Calculated properties

DFT (r2SCAN) run on Cr4Co8Al3Ge [R-3m] finished: nearest neighbours (Cr–Co) = 2.43 Å, nearest neighbours (Co–Ge) = 2.44 Å, nearest neighbours (Co–Al) = 2.45 Å
r2SCAN+rVV10 run on monoclinic C14H10ClN3Pt [C2/c, #15] finished: energy above hull = 236 meV/atom, cohesive energy = 5.29 eV/atom, density = 2.48 g/cm³, formation energy with spin-orbit coupling = -0.010 eV/atom